Calculated properties

Formula, Space group, Functional, Elastic shear modulus [GPa], E [GPa]
Zr5BC4, I4/m, DFT-r2SCAN, 150, 365